Simulation summary

- Cu₂NiIn [Cmcm]: DFT (r2SCAN) mean atomic volume 13.4 A^3/atom
- Na2BSO4F3 [P-1], N substituting for O (site 2 of 4), 4.17% N: DFT (PBEsol) (remark: doubtful: the cell isn't fully relaxed) net spin magnetic moment per cell 1 μB, maximum site-projected spin moment 0.479 μB
- CuGeP₂(110) surface [I4̄2d], 5.6 Å thick film: r2SCAN+D3(BJ) work function Φ 5.35 eV
- Sn₂Ge₂AsO₇ [Cm], two solute atoms far from each other: DFT (PBEsol) pairwise interaction energy ΔE_int (positive = repulsive) -1.362 eV